Computed values

compound  case  functional  remark  valence band maximum below the vacuum level [eV]
Cu2WS4 (copper tungsten sulfide)  2D sheet, isotropic in-plane strain of +1%  WC  -  5.7
ordered InSbS1.5TeSe0.5  2D sheet, constrained to the Bi2Sb2S3Te2Se lattice  GGA-PBE  doubtful  5.0
V2O5  sheet  GGA-PBE  -  8.8
ordered GeSe0.5Te0.5  2D sheet, +1% in-plane uniaxial strain perpendicular to the shortest lattice vector  PBE0@PBE  -  4.7
ScGe2SbS5  2D sheet, isotropic in-plane strain of -1%  GGA-PBEsol  doubtful  6.4
La2GeBr2  2D sheet  GGA-PBEsol  -  4.7
ordered Al0.625Ga0.375Te0.5Se0.5  2D sheet, isotropic in-plane strain of +1.6%  PBE+D3  doubtful  5.3
BiSb3Se4Te2  sheet, +0.8% biaxial strain in its plane  HSE06@PBE  -  5.9